low-density amorphous InGaZnO$_4$ (5.53 g/cm³), O atom (bonded to 2 In and 2 Zn; 3.81 Å from the defect) at an O vacancy (charge +2; the missing O was bonded to 2 Ga and 1 Zn; nearest metals Ga at 1.8 Å, Zn at 2.0 Å, Ga at 2.1 Å, Ga at 3.3 Å and Ga at 3.7 Å) by r²SCAN (remark: such values missed their lab check; a learned potential made the glass) => quadrupole coupling C_Q of ¹⁷O -1.74 MHz, field-gradient asymmetry η 0.86